Calculated properties

Crystal & System & Theory & Remark & Result \\
\hline
pristine Ni(111) & ordered monolayer of the phosphonic acid C12H27O3P (R-PO(OH)2 → RPO3* + H2, R = dodecyl), molecular coverage 4.81 nm⁻², 1 per periodic cell & rev-vdW-DF2 & - & number of gauche defects in the chains 0 per cell; average number of bonds to the surface 4 per molecule; average adsorbate–substrate bond length d(O–Ni) 1.98 angstrom \\
bare (10$\bar{1}$0) surface of GaN & ordered monolayer of the carboxylic acid C12H22O2 (R-COOH → RCOO* + H*, R = undec-10-enyl, H* on a surface anion), molecular coverage 2.43 nm⁻², 2 per periodic cell & rev-vdW-DF2 & - & number of gauche defects in the chains 0 per cell; average number of bonds to the surface 2 per molecule; average adsorbate–substrate bond length d(O–Ga) 1.99 angstrom \\
bare tetragonal SrTiO3(001), TiO2-ended & ordered monolayer of the carboxylic acid C5H10O2 (R-COOH → RCOO* + H*, R = butyl, H* on a surface anion), molecular coverage 4.95 nm⁻², 3 per periodic cell & rev-vdW-DF2 & - & number of gauche defects in the chains 0 per cell; average number of bonds to the surface 1.33 per molecule; average adsorbate–substrate bond length d(O–Ti) 2.00 angstrom \\
bare Pt(111) & ordered monolayer of the alkyne C12H5F17 (R-C≡CH → RCC* + ½ H2, R = 1H,1H,2H,2H-perfluorodecyl), 2.5 molecules per nm², 1 per cell & rev-vdW-DF2 & - & number of gauche defects in the chains 0 per cell; average number of bonds to the surface 4 per molecule; average adsorbate–substrate bond length d(C–Pt) 2.06 angstrom \\
bare ZnO(10$\bar{1}$0) in the wurtzite structure & ordered monolayer of the sulfonic acid C4H10O3S (R-SO3H → RSO3* + H*, R = butyl, H* on a surface anion), molecular coverage 2.98 nm⁻², 1 per periodic cell & rev-vdW-DF2 & - & number of gauche defects in the chains 0 per cell; average number of bonds to the surface 2 per molecule; average adsorbate–substrate bond length d(O–Zn) 2.01 angstrom \\
bare MgO(100) & ordered monolayer of the alcohol C8H18O (R-OH → RO* + H*, R = octyl, H* on a surface anion), 3.79 molecules per nm², 1 per cell & rev-vdW-DF2 & protons moved, so the layer isn't quite the equation's product & number of gauche defects in the chains 0 per cell; average number of bonds to the surface 1 per molecule; length of the bond between the molecule's oxygen atom and the surface magnesium atom 2.20 angstrom \\
pristine Al(111) & ordered monolayer of the phosphonic acid C4H11O3P (R-PO(OH)2 → RPO3H* + ½ H2, R = butyl), molecular coverage 4.15 nm⁻², 2 per periodic cell & rev-vdW-DF2 & - & number of gauche defects in the chains 0 per cell; average number of bonds to the surface 2 per molecule; average adsorbate–substrate bond length d(O–Al) 1.94 angstrom \\
Si(111) with a full monolayer of atomic H in atop positions & ordered monolayer of the alkene C13H27N (Si-H* + R-CH=CH2 → Si-CH2CH2R*, R = 11-aminoundecyl), molecular coverage 5.21 nm⁻², 2 per periodic cell & rev-vdW-DF2 & - & number of gauche defects in the chains 0 per cell; average number of bonds to the surface 1 per molecule; average adsorbate–substrate bond length d(C–Si) 1.94 angstrom \\
Al$_2$O$_3$(1$\bar{1}$02) (α phase, clean surface) & ordered monolayer of the amine C4H11N (R-NH2 → RNH2*, R = butyl), molecular coverage 4.11 nm⁻², 1 per periodic cell & rev-vdW-DF2 & - & number of gauche defects in the chains 0 per cell; average number of bonds to the surface 1 per molecule; length of the bond between the molecule's nitrogen atom and the surface aluminum atom 2.02 angstrom \\
pristine Nb(110) & ordered monolayer of the carboxylic acid C11H5F17O2 (R-COOH → RCOO* + ½ H2, R = 1H,1H,2H,2H-perfluorodecyl), molecular coverage 3.72 nm⁻², 2 per periodic cell & rev-vdW-DF2 & a carboxylate has bent over, and binds through its carbon too & number of gauche defects in the chains 0 per cell; average number of bonds to the surface 8 per molecule; average adsorbate–substrate bond length d(O–Nb) 2.22 angstrom; average adsorbate–substrate bond length d(C–Nb) 2.50 angstrom \\
unpassivated (110) face of rutile-structured TiO$_2$ & ordered monolayer of the amine C10H6F17N (R-NH2 → RNH2*, R = 1H,1H,2H,2H-perfluorodecyl), molecular coverage 2.61 nm⁻², 1 per periodic cell & rev-vdW-DF2 & sensitive to the slab's thickness & number of gauche defects in the chains 0 per cell; average number of bonds to the surface 1 per molecule; length of the bond between the molecule's nitrogen atom and the surface titanium atom 2.29 angstrom \\
bare AlN(10-10) & ordered monolayer of the phosphonic acid C12H27O3P (R-PO(OH)2 → RPO3H* + H*, R = dodecyl, H* on a surface anion), 2.59 molecules per nm², 2 per cell & rev-vdW-DF2 & protons moved, so the layer isn't quite the equation's product & number of gauche defects in the chains 0 per cell; average number of bonds to the surface 2 per molecule; average adsorbate–substrate bond length d(O–Al) 1.76 angstrom \\
pristine Cu(100) & ordered monolayer of the alkyne C12H5F17 (R-C≡CH → RCC* + ½ H2, R = 1H,1H,2H,2H-perfluorodecyl), molecular coverage 2.25 nm⁻², 1 per periodic cell & rev-vdW-DF2 & - & number of gauche defects in the chains 0 per cell; average number of bonds to the surface 6 per molecule; average adsorbate–substrate bond length d(C–Cu) 2.14 angstrom \\